ZrPdNiSn (F-43m, cubic), Nb_Zr center, 1 in 8 | r²SCAN+rVV10 | density of electronic states g(E) within roughly 0.4 eV on either side of the Fermi level 0.461 states/eV per atom
ScCoBN (P4/nmm), neutral N vacancy, 32-atom cell | DFT-PBEsol | density of electronic states g(E) within roughly 0.4 eV on either side of the Fermi level 0.421 states/eV per atom
ordered Cs0.75Na0.25Te (Immm, orthorhombic) | r²SCAN+D3(BJ) | average electron effective mass 0.28 m_0
Mg4HgSeTe4 (I-4) | DFT (LDA) | hole eff. mass (directional harmonic avg.) 0.382 m_0
Cd3ZnS3Te (R3m), (11-20) surface, 12.4 Å film | DFT-HSE06 | theoretical band gap 2.12 eV
MnFePd2Ni4 (P4/mmm, tetragonal), under +0.5% of biaxial strain in the (001) plane | DFT-r2SCAN | density of electronic states g(E) within roughly 0.4 eV on either side of the Fermi level 0.533 states/eV per atom | maximum atom-resolved spin moment 3.825 μ_B
Pb4STe2Se (C2/m) | DFT-r2SCAN | theoretical band gap 0.87 eV
Sc3SiSe2 (Immm, orthorhombic), S_Se center, 25% S | DFT-r2SCAN | a-axis lattice constant 3.833 Å | length of lattice vector b 5.410 Å | lattice parameter c 11.60 Å | mean distance between the dopant and its 6 nearest neighbours 2.692 Å | lattice volume change on a per-atom basis -2.229 %
Rh3Sn (Pm-3m, cubic) | PET-OMAD-S (machine-learned potential) (remark: without LO-TO splitting) | maximum zone-center phonon frequency (no LO-TO splitting) 222 cm^-1
L12 NbIr3, Ta_Ir center, 1 in 24 | PET-OMat-S (machine-learned potential) | ΔE_sub 0.52 eV
HfZrBi (I4mm, tetragonal), (110) slab, 10.6 Å film | r²SCAN+SOC | electron work function 3.77 eV
ordered Sc0.75In0.25N (Pmmn, orthorhombic), (100) slab, 8.0 Å film | HSE12 | theoretical lowest direct bandgap 0.749 eV
cubic BaZrO3, Ti_Zr center, 1 in 8 | vdW-DF3-opt2 | ΔE_sub 1.07 eV
Sr2B2S5 (P1, triclinic) | DFT-HSE06 | theoretical maximum bandgap in the neighbourhood of the Fermi energy 3.728 eV | theoretical energy of the lowest unoccupied state relative to the highest occupied state 3.728 eV
W2Mo8AlNi (P-1) | DFT-r2SCAN | mean separation ⟨d⟩ between nickel and its 14 closest neighbors 2.889 Å
Hf2Ti3VN6 (Pm, monoclinic), Hf_Ti (q = 0) center (site 2 of 3), 24-atom cell, from the pure elements | r²SCAN+rVV10 (remark: doubtful: it includes the strain energy of another functional's geometry) | formation energy 0.06 eV